With PBE, we obtain for ordered CoGa0.5Al0.5 in P4/mmm, tetragonal an a of 2.876 Å, a unit-cell parameter c of 5.741 Å, a theoretical density of 7.505 g/cm3, an avg. NN distance rNN of 2.487 Å and a shortest interatomic distance of 2.485 Å.
Calculations on ordered In0.5Al0.5Sb in P-4m2, tetragonal with PBEsol yield an a of 4.481 Å, a unit-cell parameter c of 6.338 Å, a theoretical density of 5.027 g/cm3, an avg. NN distance rNN of 2.716 Å and an average distance between In and its 4 nearest neighbours of 2.804 Å.
With PBE+D3(BJ), we obtain for iodine incorporated on the sulfur sublattice (I_S) in SbTaS2Se2 in P-6m2, hexagonal (x_I = 25%) an a of 3.515 Å, a unit-cell parameter c of 12.93 Å, an avg. dopant–NN distance (3 neighbors) of 3.238 Å and an atomic volume change ΔΩ/Ω0 of 5.718 %.
With PBE, we obtain for boron incorporated on the carbon sublattice (B_C) (next to 3 Si and 1 Sn) in GeSi3C3Sn in P3m1, trigonal (substituted fraction x = 1/12) an a of 3.383 Å, a unit-cell parameter c of 11.61 Å, an avg. dopant–NN distance (4 neighbors) of 2.087 Å and an atomic volume change ΔΩ/Ω0 of 0.837 %.
Calculations on P substituting for S in wurtzite CdS in P63mc (1 in 18) with PBEsol yield an a of 4.125 Å, a unit-cell parameter c of 6.736 Å, an avg. dopant–NN distance (4 neighbors) of 2.483 Å and an atomic volume change ΔΩ/Ω0 of 0.006 %.
Calculations on In2Ga2P3As in R3m, rhombohedral with PBE yield an a of 4.092 Å and a unit-cell parameter c of 40.34 Å.
Calculations on Co substituting for Cu in AlCu in P4/mmm (under +1.5% of biaxial strain in the (001) plane, 1 in 16) with PBEsol yield an a of 2.860 Å, a unit-cell parameter c of 3.115 Å, an avg. dopant–NN distance (14 neighbors) of 2.693 Å and an atomic volume change ΔΩ/Ω0 of -1.725 %.
Calculations on La3Al11 in C2/m, monoclinic with r²SCAN yield an a of 13.86 Å, a unit cell dimension b of 10.07 Å and a unit-cell parameter c of 4.430 Å.